First-principles data

| Crystal | Space group | System | Theory | Remark | Result |
|---|---|---|---|---|---|
| MoSi2 | I4/mmm | molybdenum atoms randomly occupying silicon lattice sites, c = 12.2/100 per lattice site, or 18% relative to Si sites only, static ions, directional average | PBEsol + Kubo-Greenwood | not checked against measurements; the true value may be far higher, owing to localization; the host has few or slow carriers, so it may be off severalfold; run without spin, though such a defect may be magnetic; a cell changed shape, which a film might not allow | residual (zero-temperature) resistivity 317 μΩ·cm; residual resistivity per unit defect concentration 26 μΩ cm per % of sites |
| TaC | Fm-3m | aluminum atoms randomly occupying tantalum lattice sites, c = 12.0/100 per lattice site, or 24% relative to Ta sites only, static ions, directional average | LDA + Kubo-Greenwood on PBEsol geometries | not checked against measurements | residual (zero-temperature) resistivity 49.4 μΩ·cm; residual resistivity per unit defect concentration 4.1 μΩ cm per % of sites |
| TaSi2 | P6222 | randomly placed Si vacancies, 12.2 per 100 lattice sites, or 18% of the Si sites, atoms at rest, averaged over directions | LDA + Kubo-Greenwood on PBEsol geometries | not checked against measurements | residual (zero-temperature) resistivity 186 μΩ·cm; residual resistivity per unit defect concentration 15 μΩ cm per % of sites |
| Co | P6_3/mmc | O atoms randomly occupying interstitial sites, 6.2 per 100 host sites, ferromagnetic initial configuration, static lattice, directionally averaged, two-current model | PBEsol + Kubo-Greenwood | not checked against measurements; spin mixing could raise it | residual (zero-temperature) resistivity 66.3 μΩ·cm; residual resistivity per unit defect concentration 11 μΩ cm per % of sites |
| RuAl | Pm-3m | randomly located aluminum vacancy defects (V_Al), c = 11.8/100 per lattice site, or 24% relative to Al sites only, static ions, directional average | LDA + Kubo-Greenwood on PBEsol geometries | not checked against measurements; run without spin, though such a defect may be magnetic | residual (zero-temperature) resistivity 74.7 μΩ·cm; residual resistivity per unit defect concentration 6.3 μΩ cm per % of sites |
| HfSi | Pnma | randomly located hafnium vacancy defects (V_Hf), c = 6.2/100 per lattice site, or 12% relative to Hf sites only, static ions, directional average | PBEsol + Kubo-Greenwood | not checked against measurements; spin-orbit coupling, which is left out, would probably raise it | residual (zero-temperature) resistivity 181 μΩ·cm; residual resistivity per unit defect concentration 29 μΩ cm per % of sites |
| NiSi | Pnma | O atoms randomly occupying interstitial sites, 3.1 defects per 100 lattice sites, static lattice, directionally averaged | LDA + Kubo-Greenwood on PBEsol geometries | not checked against measurements; a cell changed shape, which a film might not allow | residual (zero-temperature) resistivity 52.6 μΩ·cm; residual resistivity per unit defect concentration 17 μΩ cm per % of sites |
| Ni2Si | Pnma | randomly placed Ni atoms on Si sites, 6.2 per 100 lattice sites, or 19% of the Si sites, atoms at rest, averaged over directions | r2SCAN + Kubo-Greenwood on PBEsol geometries | not checked against measurements | residual (zero-temperature) resistivity 80.3 μΩ·cm; residual resistivity per unit defect concentration 13 μΩ cm per % of sites |
| CoSi | P2_13 | N atoms randomly occupying interstitial sites, 12.0 defects per 100 lattice sites, static lattice, directionally averaged | r2SCAN + Kubo-Greenwood on PBEsol geometries | not checked against measurements; unreliable and perhaps mostly an artifact, as the method gives even the perfect crystal a sizable resistivity; the host has few or slow carriers, so it may be off severalfold; run without spin, though such a defect may be magnetic; not fully relaxed | residual (zero-temperature) resistivity 374 μΩ·cm; residual resistivity per unit defect concentration 31 μΩ cm per % of sites |
| ZrN | Fm-3m | randomly located nitrogen vacancy defects (V_N), c = 5.8/100 per lattice site, or 12% relative to N sites only, static ions, directional average | r2SCAN + Kubo-Greenwood on PBEsol geometries | not checked against measurements | residual (zero-temperature) resistivity 69.2 μΩ·cm; residual resistivity per unit defect concentration 12 μΩ cm per % of sites |
| Al3Nb | I4/mmm | randomly placed Nb atoms on Al sites, D022 structure, 3.1 per 100 lattice sites, or 4% of the Al sites, atoms at rest, averaged over directions | LDA + Kubo-Greenwood on PBEsol geometries | not checked against measurements; over 15% unsure, as the sampled cells differ; the true value may be far higher, owing to localization; the host has few or slow carriers, so it may be off severalfold | residual (zero-temperature) resistivity 395 μΩ·cm; residual resistivity per unit defect concentration 130 μΩ cm per % of sites |
| Cu | Fm-3m | randomly placed interstitial O atoms, 12.0 per 100 lattice sites, atoms at rest, averaged over directions | LDA + Kubo-Greenwood on PBEsol geometries | not checked against measurements | residual (zero-temperature) resistivity 94.0 μΩ·cm; residual resistivity per unit defect concentration 7.8 μΩ cm per % of sites |
| W2N | I41/amd | randomly placed W vacancies, 12.0 per 100 lattice sites, or 18% of the W sites, atoms at rest, averaged over directions | r2SCAN + Kubo-Greenwood on PBEsol geometries | not checked against measurements | residual (zero-temperature) resistivity 201 μΩ·cm; residual resistivity per unit defect concentration 17 μΩ cm per % of sites |
| OsAl | Pm-3m | randomly placed Os vacancies, 6.1 per 100 lattice sites, or 12% of the Os sites, atoms at rest, averaged over directions | PBEsol + Kubo-Greenwood | not checked against measurements; spin-orbit coupling, which is left out, would probably raise it | residual (zero-temperature) resistivity 47.4 μΩ·cm; residual resistivity per unit defect concentration 7.7 μΩ cm per % of sites |
| TaN | Fm-3m | hydrogen atoms randomly occupying nitrogen lattice sites, c = 12.0/100 per lattice site, or 24% relative to N sites only, static ions, directional average | r2SCAN + Kubo-Greenwood on PBEsol geometries | not checked against measurements; the perfect host distorts too; part may come from the host's own distortion | residual (zero-temperature) resistivity 145 μΩ·cm; residual resistivity per unit defect concentration 12 μΩ cm per % of sites |
| amorphous Co80Si20 | - | melt-quenched, begun with parallel moments, atoms at rest, two spin channels in parallel | PBEsol + Kubo-Greenwood | this method missed its lab check on glasses; spin mixing could raise it; a learned potential made the glass | residual electrical resistivity ρ_res 93.5 μΩ·cm |
| WSi2 | I4/mmm | randomly placed interstitial O atoms, 12.2 per 100 lattice sites, atoms at rest, averaged over directions | LDA + Kubo-Greenwood on PBEsol geometries | not checked against measurements; the true value may be far higher, owing to localization; the host has few or slow carriers, so it may be off severalfold | residual (zero-temperature) resistivity 676 μΩ·cm; residual resistivity per unit defect concentration 56 μΩ cm per % of sites |
| Ta | Im-3m | C atoms randomly occupying interstitial sites, 6.0 defects per 100 lattice sites, static lattice, directionally averaged | PBEsol + Kubo-Greenwood | not checked against measurements | residual (zero-temperature) resistivity 29.6 μΩ·cm; residual resistivity per unit defect concentration 4.9 μΩ cm per % of sites |
| amorphous TiC | - | melt-quenched, atoms at rest | PBEsol + Kubo-Greenwood | the same calculation in r2SCAN missed its lab check on glasses; some light atoms bonded to each other; not fully relaxed; a learned potential made the glass | residual electrical resistivity ρ_res 231 μΩ·cm |
| CoSi2 | Fm-3m | O atoms randomly occupying interstitial sites, 5.8 defects per 100 lattice sites, static lattice, directionally averaged | PBEsol + Kubo-Greenwood | not checked against measurements; not fully relaxed | residual (zero-temperature) resistivity 58.8 μΩ·cm; residual resistivity per unit defect concentration 10 μΩ cm per % of sites |
| Mo2N | I4_1/amd | randomly located molybdenum vacancy defects (V_Mo), c = 3.1/100 per lattice site, or 5% relative to Mo sites only, static ions, directional average | r2SCAN + Kubo-Greenwood on PBEsol geometries | not checked against measurements; the perfect host distorts too; even the perfect host changes shape in PBEsol, so it may not keep this structure | residual (zero-temperature) resistivity 93.1 μΩ·cm; residual resistivity per unit defect concentration 30 μΩ cm per % of sites |
| Ir | Fm-3m | B atoms randomly occupying interstitial sites, 2.9 defects per 100 lattice sites, static lattice, directionally averaged | LDA + Kubo-Greenwood on PBEsol geometries | not checked against measurements; spin-orbit coupling, which is left out, would probably raise it | residual (zero-temperature) resistivity 5.3 μΩ·cm; residual resistivity per unit defect concentration 1.8 μΩ cm per % of sites |
| HfSi2 | Cmcm | randomly placed Si vacancies, 5.9 per 100 lattice sites, or 9% of the Si sites, atoms at rest, averaged over directions | LDA + Kubo-Greenwood on PBEsol geometries | not checked against measurements | residual (zero-temperature) resistivity 173 μΩ·cm; residual resistivity per unit defect concentration 29 μΩ cm per % of sites |
| HfN | Fm-3m | carbon atoms randomly occupying nitrogen lattice sites, c = 2.9/100 per lattice site, or 6% relative to N sites only, static ions, directional average | PBEsol + Kubo-Greenwood | not checked against measurements | residual (zero-temperature) resistivity 1.9 μΩ·cm; residual resistivity per unit defect concentration 0.66 μΩ cm per % of sites |